{"compound": "orthorhombic Sr3Sn2Ge2", "space_group": "Immm, orthorhombic", "method": "r²SCAN", "occupation n_4p per Ge atom": 3.2, "occupied Ge 4p band centre relative to E_F [eV]": -2.97}
{"compound": "α-YbAlB4", "method": "r²SCAN", "occupation n_5d per Yb atom": 2.0, "occupied Yb 5d band centre relative to E_F [eV]": -5.13, "occupation n_4f per Yb atom": 13.6, "occupied Yb 4f band centre relative to E_F [eV]": -0.47, "occupation n_3p per Al atom": 1.5, "occupied Al 3p band centre relative to E_F [eV]": -6.47}
{"compound": "trigonal KPtAgH6", "space_group": "P312, trigonal", "method": "r²SCAN", "occupation n_1s per H atom": 1.3, "DOS-weighted average of E − E_VBM over occupied H 1s states [eV]": -3.71}
{"compound": "Zr5RhZn4", "space_group": "P4/mmm", "method": "r²SCAN", "occupation n_4d per Zr atom": 3.4, "occupied Zr 4d band centre relative to E_F [eV]": -2.03, "occupation n_4d per Rh atom": 8.3, "occupied Rh 4d band centre relative to E_F [eV]": -3.19, "occupation n_3d per Zn atom": 9.9, "occupied Zn 3d band centre relative to E_F [eV]": -7.41}